InGaZnO4 in a low-density amorphous state at 4.75 g/cm³, Ga atom (neighbours O at 1.79, 1.82, 1.83 and 1.96 Å; nearest metal Zn at 3.17 Å; 2.59 Å from the defect) at interstitial H (charge +1; as a hydroxyl; nearest metals Zn at 2.5 Å, In at 2.6 Å, Ga at 2.6 Å, Zn at 2.6 Å and Zn at 2.8 Å)
functional: HSE06 ΔSCF on r2SCAN geometries
remark: not checked against measurements; a learned potential made the glass; includes a lasting rearrangement of the glass; without the cell's charged background, about 0.2 eV higher per unit of positive charge
Ga 2p core-level shift (CLS) from the mean Ga binding energy in the pristine film: -0.11 eV